Simulation summary

Q: What does B3LYP-D4/C-PCM with 12 explicit outer waters give for [Ba(C4H4O6)(H2O)6](aq) (tricapped trigonal prismatic, singlet, ligand bound by 2 alcohol OH and 1 carboxyl O, protonated at coordinated alcohol O ×2; ligand, in any protonation state: L-tartrate)?
A: The mean bond length from Ba to the ligand's alcohol OH is 2.814 Å, the mean bond length from Ba to the ligand's carboxyl O is 2.852 Å, the mean bond length from Ba to water is 2.877 Å, the number of hydrogen bonds donated to the outer waters is 10 and the number of hydrogen bonds accepted from the outer waters is 10.